Computed values

According to RPA@r2SCAN, Zr4GaCdC2 in P-6m2 has an energy of formation of -0.72 eV/atom.

According to rVV10, C6H8I4Hg2N2 in P-1 (at 2 GPa) has a volume of 15.7 Å³/atom.